Computed values

trigonal Ga6P5Sb [P3m1], neutral vacant Ga site (site 5 of 6), simulation box of 48 atoms
functional: DFT (LDA)
remark: doubtful: the moment doesn't fit the electron count, so bands are partly filled on this k-mesh
net spin moment of the cell: 0.555 μB
largest spin moment on one atom: 0.082 μB